crystal; system; method; remark; distance between the C-Mo neighbours that the load stretches most (at the highest stress) [Å]; radius of the largest void, to the nearest nucleus (at the highest stress) [Å]; largest lateral slip between neighbouring atoms (at the highest stress) [Å]
bcc Mo Σ3(111)[1-10] symmetric tilt grain boundary with interstitial C; 30-site bicrystal (narrowest width 4.5 Å, GBs 14 Å apart) with one C per 0.17 nm² of GB, stretched normal to the GB plane at 0 K with the lateral cell vectors frozen, strain defined with respect to the clean GB cell's length; DFT-r2SCAN; a rearranged structure's, as it gave way in part first, so it may depend much on the loading steps; 3.81; 2.3; 1.4